First-principles data

Within r2SCAN on HSE06 geometries, S on C's site next to a vacancy of Si in 4H-SiC (P63mc) (4H polytype, charge -1, spin 1/2, on the hexagonal site of C and the quasi-cubic site of Si, about C1 symmetry, nucleus: Si with 4 C at 1.84 to 1.91 Å, 1.84 Å from the atom with the most spin) (remark: the isotropic part lacks core polarization) is found to have an isotropic ²⁹Si hyperfine parameter A$_{iso}$ of 33.6 MHz and an A$_{dip}$(²⁹Si) (A∥ = A$_{iso}$ + 2A_dip) of 0.54 MHz.
the aqueous conversion of [TiO(H3SiO4)2(OH)2]²⁻ (distorted square pyramidal, singlet, ligand bound by 2 O, protonated at O ×6) to [Ti(H3SiO4)2(OH)4]²⁻ (octahedral, singlet, ligand bound by 2 O, protonated at O ×6) (balanced by liquid water; ligand, in any protonation state: silicate) was studied in ωB97M-V/SMD//B3LYP-D4 with no outer waters (remark: not checked against measurements), where its standard Gibbs free energy change at 25 °C equals 11.2 kJ/mol.
S trapped at a vacancy in Ta (Im-3m) (S next to 5 Ta) was studied in RPBE on rescaled r2SCAN geometries (remark: not checked against measurements), where its vacancy trapping energy of interstitial sulfur neglecting zero-point energy (positive when trapping is favorable) equals 2.52 eV and its zero-point-corrected vacancy binding energy E$_{bind}$ of interstitial S (ZPE from r2SCAN, positive when binding is favorable) equals 2.56 eV.
An O atom (bonded to 1 In, 1 Ga and 2 Zn; 3.55 Å from the defect) at an O vacancy holding two H (charge 0; as two H on metals; the missing O was bonded to 2 In, 1 Ga and 1 Zn; nearest metals Zn at 1.7 Å, Ga at 2.0 Å, In at 2.8 Å, In at 2.8 Å and In at 3.2 Å) in amorphous multicomponent oxide with In, Ga and Zn cations in a mole ratio of 3:2:1 was studied in HSE06 on r2SCAN geometries (remark: such values missed their lab check; a learned potential made the glass; includes a lasting rearrangement of the glass), where its ¹⁷O quadrupolar coupling constant C_Q equals -2.39 MHz.